First-principles data

- CeMnH4 (space group Cmcm, #63): r2SCAN meta-GGA density 5.98 g/cm³, energy above competing phases 58 meV/atom, cohesive energy 3.15 eV/atom
- Rb2SnO2 (space group P2_12_12_1, #19): r2SCAN meta-GGA net moment 0.00 μB/atom
- Sc4FeAl3 (space group P4/mmm, #123): r2SCAN meta-GGA bulk modulus 81 GPa
- rock-salt TaC (space group Fm-3m): r2SCAN meta-GGA density 14.43 g/cm³, energy above competing phases -30 meV/atom, cohesive energy 8.47 eV/atom, states at Fermi level 0.30 per eV per atom; vs experiment: density 14.5 g/cm³ (fcc), cohesive energy 8.49 eV per atom (NaCl type)
- Co3Ga3Ge (space group R-3m, #166): OFR2 energy of formation -0.17 eV/atom
- ZnSnF6 (space group R-3, #148): HSE06 hybrid DFT calculated least direct gap 6.40 eV
- HfZn3Ga3 (space group P4/mmm, #123): r2SCAN meta-GGA shear modulus 32 GPa, Young's modulus 85 GPa
- sinoite (Si2ON2): diffusion Monte Carlo on cohesion (with LDA's fixed nodes) cohesive energy by diffusion Monte Carlo 6.26 eV per atom
- Cs3Mg2H7 (space group P2_1/m, #11): r2SCAN meta-GGA (remark: the crystal is unstable) energy to give off H2 0.91 eV per molecule
- half-Heusler TiNiSb: the RPA on the bulk modulus (on r2SCAN's orbitals) bulk modulus by the RPA 127 GPa
- double perovskite Sr2CuTeO6: r2SCAN+DMFT at 600 K magnetic ions' share of the states at the poorer edge of the gap by DMFT, taken as 0 if there is no gap or a wide band sets it 69 %
- LaCu (space group Cmcm, #63), nonmagnetic calculation: r2SCAN meta-GGA density 6.77 g/cm³, cohesive energy 4.06 eV/atom, states at Fermi level 0.758 per eV per atom
- Gd3TaO7 (space group Cmcm, #63): r2SCAN meta-GGA (remark: the magnetic order is undecided) net moment 0.64 μB/atom
- Mg2Ge2As3P (space group C2, #5), (31-1) face: r2SCAN meta-GGA (remark: may be polar) surface energy 0.79 J/m2
- Rb6O2Te (space group P4/mmm, #123): r2SCAN meta-GGA density 3.15 g/cm³, energy above competing phases 56 meV/atom, cohesive energy 2.45 eV/atom
- Ti5NbO12 (space group C2/m, #12): r2SCAN meta-GGA energy of formation -3.23 eV/atom
- MnFeSn4 (space group I422): PBEsol+DMFT at 600 K with a fixed double counting magnetic ions' share of the states at the poorer edge of the gap by DMFT, taken as 0 if there is no gap or a wide band sets it 0.00 %, mean lasting moment of the Mn atoms by DMFT 2.82 μB
- La3Ge2Si2 (space group C2/m, #12), compare: mixture: PBEsol against the same mixture relaxed again energy in PBEsol above the mixture of its competing phases -2 meV per atom
- CaSeO3 (space group P21/c): HSE06 hybrid DFT calculated least direct gap 6.07 eV
- Ti6Ge5 (space group Ibam): r2SCAN meta-GGA bulk modulus 139 GPa
- In2TeSe (space group P-6m2): r2SCAN+rVV10 volume 32.5 Å³/atom
- KPaAs2 (space group R-3m): r2SCAN meta-GGA bulk modulus 43 GPa
- SrCd2As2 (space group P-3m1): r2SCAN meta-GGA density 5.94 g/cm³, energy above competing phases -92 meV/atom, cohesive energy 2.72 eV/atom
- Cs2Hg3I8 (space group Cm, #8): r2SCAN meta-GGA energy of formation -0.83 eV/atom
- P2Cl4 (space group P2_1/c, #14), (100) face: r2SCAN+rVV10 ionization energy 5.85 eV
- Sc4AsS3 (space group I4/mmm): r2SCAN+rVV10 bulk modulus 104 GPa
- Ti3Ir3Al2 (space group R3m, #160): GGA-PBEsol largest atomic moment 1.17 μB, magnetisation 0.00 T, size of the spin polarisation at Fermi level 0.00 %, lead of parallel spins over the best other order -26 meV per magnetic atom
- Tl2HgSnTe4 (space group I-42m): HSE06 hybrid DFT calculated least direct gap 1.05 eV, density 7.58 g/cm³, energy above competing phases -8 meV/atom
- V4GaSnC2 (space group P-6m2): PBEsol, harmonic lowest optical phonon at Γ (negative if imaginary) by PBEsol 85 cm⁻¹, highest phonon at Γ without the LO shift by PBEsol 699 cm⁻¹, lowest phonon among the waves that double the cell (negative if imaginary) by PBEsol 52 cm⁻¹, most imaginary phonon (negative, or 0 if there is none) by PBEsol 0 cm⁻¹, top of the phonon spectrum by PBEsol 699 cm⁻¹, mean phonon frequency by PBEsol 329 cm⁻¹
- Sc4Pt7Si2 (space group Pbam, #55): r2SCAN meta-GGA density 12.61 g/cm³, energy above competing phases -11 meV/atom, cohesive energy 6.28 eV/atom, states at Fermi level 0.38 per eV per atom
- Nd5Co2O12 (space group C2/m): HSE06 hybrid DFT Young's modulus in HSE06 180 GPa, shear modulus in HSE06 69 GPa, bulk modulus in HSE06 153 GPa, Young's modulus over density 27.5 GPa cm³/g
- NiAsO3 (space group R3, #146), start: HSE06: spin-polarised G0W0@HSE06 margin from the conduction edge up to the lowest empty d level by G0W0 from HSE06 0.54 eV